Simulation summary

According to r2SCAN ΔSCF on r2SCAN+rVV10 geometries, a C atom (in a molecule with no bond to the surface; bonded to N and 3 C) of intact adsorbed tBuNHNH2 on α-cristobalite SiO2(101) with 4.9 single silanols per nm² (coverage 0.61 per nm²) (remark: not checked against measurements) has a core-level C 1s binding-energy shift (relative to C bonded to N and 3 C in gaseous tBuNHNH2) of 0.82 eV, an initial-state part of the C 1s shift (relative to C bonded to N and 3 C in gaseous tBuNHNH2) of 1.39 eV and a final-state (screening) part of the C 1s shift (relative to C bonded to N and 3 C in gaseous tBuNHNH2) of -0.57 eV.
According to PBEsol ΔSCF on r2SCAN+rVV10 geometries, a C atom (in C11H19O2; bonded to 3 H and C; one of 6 alike) of reacted 2,2,6,6-tetramethyl-3,5-heptanedione (enol) (split into C11H19O2 (on Zr) and H (on O)) on hydroxylated monoclinic ZrO2 (-111) facet with 4.5 μ-OH groups per nm² (coverage 0.56 per nm²) (remark: not checked against measurements; other products may be lower) has a core-level C 1s binding-energy shift (relative to C bonded to 3 H and C in gaseous Hthd, a mean over 6 such atoms) of -0.89 eV.
According to PBEsol ΔSCF on r2SCAN+rVV10 geometries, a C atom (in C3H9Si; bonded to 3 H and Si; C-Si 1.88 Å) of reacted SiMe3Cl (split into C3H9Si (on O) and Cl (on Y)) on hydroxylated bixbyite Y2O3(111) substrate with 3.1 × 10¹⁴ bridging OH groups/cm² (coverage 0.52 per nm²) (remark: not checked against measurements; other products may be lower) has a core-level C 1s binding-energy shift (relative to C bonded to 3 H and Si in gaseous SiMe3Cl) of -1.55 eV.
At the PBEsol ΔSCF on r2SCAN+rVV10 geometries level, a C atom (in C7H12HfNO; bonded to H, 2 C and Hf; one of 5 alike) of the adsorbed product of the step O-Hf(C5H5)(NMe2)2* + H2O → O-Hf(C5H5)(NMe2)(OH)* + HNMe2 (earlier: HfCp(NMe2)3 binds at O-H and loses NMe2 as HNMe2) on am-HfO2 with a surface OH concentration of 6.7 per nm² (coverage 0.84 per nm²) (remark: not checked against measurements; one small patch, and a learned potential made the glass; the product may have lower forms) shows a core-level C 1s binding-energy shift (relative to C bonded to H, 2 C and Hf in gaseous HfCp(NMe2)3) of -0.68 eV.
According to HSE06 ΔSCF on r2SCAN+rVV10 geometries, a C atom (in a molecule with no bond to the surface; bonded to 3 H and Si; one of 3 alike) of intact adsorbed SiMe3(NEt2) on am-Al2O3 with a surface OH concentration of 7.2 per nm² (coverage 0.90 per nm²) (remark: not checked against measurements; one small patch, and a learned potential made the glass; the surface is metastable, as it has a lower form) has a core-level C 1s binding-energy shift (relative to C bonded to 3 H and Si in gaseous SiMe3(NEt2)) of -0.34 eV.
At the PBEsol ΔSCF on r2SCAN+rVV10 geometries level, a C atom (in C3H9Si; bonded to 3 H and Si; one of 3 alike) of the adsorbed product of the step SiHMe3 → SiMe3* + H* on bare Al(111) (coverage 0.91 per nm²) (remark: not checked against measurements; the product may have lower forms) shows a core-level C 1s binding-energy shift (relative to C bonded to 3 H and Si in gaseous SiHMe3, after adding the adsorbate-free surface's work function) of -1.85 eV.
According to HSE06 ΔSCF on r2SCAN+rVV10 geometries, a C atom (in C4H10GaO3; bonded to 3 H and C) of the adsorbed product of the step O-GaEt2* + O3 → O-GaEt(CH2CH2-OOOH)* (earlier: GaEt3 binds at O-H and loses Et as C2H6) on hydroxylated β-Ga2O3(010) at a terminal OH coverage of 5.8 nm⁻² and a bridging OH coverage of 5.8 nm⁻² (coverage 0.73 per nm²) (remark: not checked against measurements; the product may have lower forms) has a core-level C 1s binding-energy shift (relative to C bonded to 3 H and C in gaseous GaEt3) of -0.71 eV.
According to RPBE ΔSCF on r2SCAN+rVV10 geometries, a C atom (bonded to H, 2 C and Mo, and to Ru of the surface) of intact adsorbed Mo(C6H6)2 on O-precovered Ru(0001) (0.25 ML, hcp sites, 2×2) (coverage 0.99 per nm²) (remark: not checked against measurements; partly dissociated, with a bond stretched by over 18%; at best metastable, as a reacted form is lower; a bond of the surface opens) has a core-level C 1s binding-energy shift (relative to C bonded to H, 2 C and Mo in gaseous Mo(C6H6)2, after adding the adsorbate-free surface's work function) of -0.38 eV.
According to r2SCAN ΔSCF on r2SCAN+rVV10 geometries, a C atom (in C5H7O2; bonded to O and 2 C; one of 2 alike) of reacted acetylacetone (enol) (split into C5H7O2 (on In) and H (on O)) on bixbyite-phase In2O3 (111) surface after fluorination (3.4 × 10¹⁴ bridging F atoms/cm²) (coverage 0.56 per nm²) (remark: not checked against measurements; other products may be lower) has a core-level C 1s binding-energy shift (relative to C bonded to O and 2 C in gaseous Hacac, C-O 1.25 Å, C-C 1.43 to 1.50 Å) of -0.56 eV, an initial-state part of the C 1s shift (relative to C bonded to O and 2 C in gaseous Hacac, C-O 1.25 Å, C-C 1.43 to 1.50 Å) of 0.78 eV and a final-state (screening) part of the C 1s shift (relative to C bonded to O and 2 C in gaseous Hacac, C-O 1.25 Å, C-C 1.43 to 1.50 Å) of -1.34 eV.
At the HSE06 ΔSCF on r2SCAN+rVV10 geometries level, a C atom (in C4H10AlO; bonded to 3 H and Al) of the adsorbed product of the step Ge-H* + AlMe2(OiPr) → Ge-AlMe(OiPr)* + CH4 on H/Ge(100)-(2×1) (1 ML, one H per dimer atom) (coverage 0.78 per nm²) (remark: not checked against measurements; the product may have lower forms) shows a core-level C 1s binding-energy shift (relative to C bonded to 3 H and Al in gaseous AlMe2(OiPr)) of -1.24 eV.
At the r2SCAN ΔSCF on r2SCAN+rVV10 geometries level, a C atom (bonded to O and Mo, and to Pd of the surface; one of 2 alike) of intact adsorbed Mo(CO)6 on bare Pd(111) surface (coverage 0.95 per nm²) (remark: not checked against measurements; at best metastable, as a reacted form is lower) shows a core-level C 1s binding-energy shift (relative to C bonded to O and Mo in gaseous hexacarbonylmolybdenum, after adding the adsorbate-free surface's work function) of -2.42 eV, an initial-state part of the C 1s shift (relative to C bonded to O and Mo in gaseous hexacarbonylmolybdenum, after adding the adsorbate-free surface's work function) of 0.28 eV and a final-state (screening) part of the C 1s shift (relative to C bonded to O and Mo in gaseous hexacarbonylmolybdenum, after adding the adsorbate-free surface's work function) of -2.70 eV.
At the RPBE ΔSCF on r2SCAN+rVV10 geometries level, a C atom (bonded to 3 H and C; one of 2 alike) of intact adsorbed acetylacetone (enol) on clean TiN(100) slab (coverage 0.86 per nm²) (remark: not checked against measurements; the hole is probably overscreened in this small cell) shows a core-level C 1s binding-energy shift (relative to C bonded to 3 H and C in gaseous Hacac, a mean over 2 such atoms, after adding the adsorbate-free surface's work function) of -3.04 eV.